DFT results

DD-r²SCANH predicts that trigonal HSbSrZn (space group P3m1) has a calculated E_g of 1.91 eV.